Within HSE06-D3(BJ)//r2SCAN+rVV10, (cyclopentadienyl)tris(dimethylamido)hafnium adsorbed on amorphous Ta$_2$O$_5$ surface bearing 4.7 OH groups per nm² (simulation cell cross-section 1.27 nm²) (remark: not checked against measurements; one patch of a glass that a learned potential made; the slab has a lower form) is found to have an adsorption energy for molecular (undissociated) adsorption, negative if favorable of -2.10 eV.